Calculated properties

| formula | symmetry | functional | calculated band gap [eV] |
|---|---|---|---|
| Fr3RbAg4 | #47 | TASK | 0.58 |